Formula & Space group & Functional & Remark & Result \\
\hline
HfRh4Zn2Al & P4/mmm, no. 123 & r2SCAN meta-GGA & - & plasma frequency 4.0 eV; ⟨v_F²⟩^(1/2) 0.61 ×10⁶ m/s; N_↑(E_F) + N_↓(E_F) 0.23 per eV per atom; electron–phonon mass-enhancement parameter λ 0.11; electron–phonon transport coupling constant λ_tr 0.12; phonon energy at 50% of the integrated transport EPC strength λ_tr 18 meV \\
BaPtIn2 & Cmcm, no. 63 & r2SCAN meta-GGA & - & a-axis resistivity at 300 K 30 μΩ-cm; electrical resistivity along the b axis at 300 K 37 μΩ-cm; ρ (I ∥ c) at 300 K 24 μΩ-cm \\
VGaAl2 & I4/mmm, no. 139 & r2SCAN meta-GGA & - & plasma frequency 1.6 eV; ⟨v_F²⟩^(1/2) 0.35 ×10⁶ m/s; N_↑(E_F) + N_↓(E_F) 0.11 per eV per atom; electron–phonon mass-enhancement parameter λ 0.04; electron–phonon transport coupling constant λ_tr 0.04; phonon energy at 50% of the integrated transport EPC strength λ_tr 34 meV \\
tetragonal TmAgTe2 & - & r2SCAN+rVV10 and r2SCAN & signs depend on the cell's orientation & piezoelectric stress coefficient e14 -0.10 C m⁻²; piezoelectric stress coefficient e36 -0.54 C m⁻² \\